Simulation summary

Q: What does r2SCAN and HSE06 give for Ir1 O12 Sc6 (R-3)?
A: The ε∞ is 5.24, the ε_ion is 19.1, the refr. index is 2.29, the optical birefringence is 0.061, the below-bandgap Fresnel reflectance is 0.154 and the electronic polarizability αe is 30.0 Å³ per formula unit.

Task: estimate the r²SCAN result for La2Zr2O5Se2 (I4/mmm).
Answer: 1D u_rms(La) at 0 K 0.034 Å, 1D u_rms(Zr) at 0 K 0.033 Å, 1D u_rms(O) at 0 K 0.060 Å and 1D u_rms(Se) at 0 K 0.040 Å

Task: estimate the r²SCAN result for Cu1 O7 Rb4 Si2 (P-1).
Answer: shortest Si–O bond length 1.59 Å, shortest Cu–O bond length 1.96 Å and shortest Rb–O bond length 2.79 Å

Task: estimate the HSE06+SOC result for Li4 Sb4 Sr3 (Immm).
Answer: ni at room temperature 5.4e+19 cm^-3, ni at 600 K 8.5e+19 cm^-3 and ni at 900 K 1.3e+20 cm^-3

Task: estimate the r²SCAN result for In1 La2 O6 Sc1 (P2_1/c) (at 600 K).
Answer: median free path of the heat carriers 25 nm, median vg of heat-carrying phonons 3.0 km s⁻¹ and median heat-carrier lifetime 6.4 ps

Q: What does r²SCAN give for SrMoO4 (P21/c)?
A: The vibrational contribution to the free energy at 50 K is 65 meV atom⁻¹, the vibrational contribution to the free energy at 100 K is 62 meV atom⁻¹, the vibrational contribution to the free energy at 200 K is 48 meV atom⁻¹, the vibrational contribution to the free energy at 298 K is 26 meV atom⁻¹, the vibrational contribution to the free energy at 600 K is -76 meV atom⁻¹ and the vibrational contribution to the free energy at 1000 K is -267 meV atom⁻¹.

Task: estimate the r²SCAN result for Al2TeS4 (I4/m).
Answer: root mean square atomic displacement (Al, ∥ c, 298 K) 0.085 Å, 298 K rms displacement ⟨u_⊥c²⟩^(1/2) of aluminum atoms 0.112 Å, root mean square atomic displacement (Te, ∥ c, 298 K) 0.095 Å, 298 K rms displacement ⟨u_⊥c²⟩^(1/2) of tellurium atoms 0.115 Å, root mean square atomic displacement (S, ∥ c, 298 K) 0.098 Å and 298 K rms displacement ⟨u_⊥c²⟩^(1/2) of sulfur atoms 0.109 Å

Task: estimate the HSE06+SOC result for holes in β-BaZrF6.
Answer: thermopower at room temperature for a doping level of 1e+18 cm⁻³ 680 μV K⁻¹, thermopower at room temperature for a doping level of 1e+19 cm⁻³ 483 μV K⁻¹, thermopower at room temperature for a doping level of 1e+20 cm⁻³ 291 μV K⁻¹ and thermopower at room temperature for a doping level of 1e+21 cm⁻³ 132 μV K⁻¹